Computed values

## CuIr₄RuW₂(112̄0) slab (P3m1), d_slab = 5.5 Å
r2SCAN results
γ_surf: 3.12 J/m^2

## In₇Pd₂Sc(1 0 0) slab (I4/mmm), d_slab = 4.5 Å
LDA results
remark: doubtful: it includes the strain energy of another functional's geometry
γ_surf: 1.08 J/m^2

## Zn₃S₂Te(101̄0) slab (P6₃mc), d_slab = 10.3 Å
vdW-DF-cx results
remark: doubtful: it includes the strain energy of another functional's geometry
γ_surf: 0.76 J/m^2

## monoclinic NbAlO₄(1 1 0) slab, d_slab = 3.6 Å
r2SCAN results
γ_surf: 0.87 J/m^2

## K2NiF4-type Ca2SiO4 (I4/mmm), (100) surface, 8.9 Å film
PET-OMat-S (machine-learned potential) results
γ_surf: 1.13 J/m^2

## Ni₃Pd₂Co₂(0 1 0) slab (Imm2), d_slab = 8.8 Å
EAM (force field) results
γ_surf: 1.81 J/m^2

## Cd₃MgSSe₃(0 1 0) slab (Cm), d_slab = 4.2 Å
PBEsol results
γ_surf: 0.32 J/m^2

## InCdAsS(112̄0) slab (R3m), d_slab = 10.6 Å
LDA results
remark: doubtful: it includes the strain energy of another functional's geometry
γ_surf: 0.55 J/m^2

## RbK2Cl3 (Immm), (010) surface, 9.5 Å film
PBEsol results
γ_surf: 0.12 J/m^2

## In₅ZnPd₆(0 1 0) slab (C2/m), d_slab = 20.5 Å
HISS results
remark: doubtful: it includes the strain energy of another functional's geometry
γ_surf: 0.98 J/m^2

## InZnCsP₂(1 1 0) slab (C2/m), d_slab = 11.9 Å
HISS+SOC results
remark: doubtful: it includes the strain energy of another functional's geometry
γ_surf: 0.52 J/m^2

## Hf₂CSn(112̄0) slab (R3m), d_slab = 9.9 Å
HSEsol results
remark: doubtful: it includes the strain energy of another functional's geometry
γ_surf: 2.36 J/m^2

## Pd8AuIn2 (C2/m), (001) surface, 6.0 Å film
r2SCAN results
γ_surf: 1.49 J/m^2

## PuOBr(1 0 0) slab (P4/nmm), d_slab = 10.1 Å
optPBE-vdW results
remark: doubtful: it includes the strain energy of another functional's geometry
γ_surf: 0.81 J/m^2

## Cu2InSn (Pmmn), (001) surface, 14.2 Å film
LDA results
remark: doubtful: it includes the strain energy of another functional's geometry
γ_surf: 1.00 J/m^2

## InPd₂Y₂(1 0 0) slab (P4/mbm), d_slab = 15.3 Å
PBEsol results
γ_surf: 1.47 J/m^2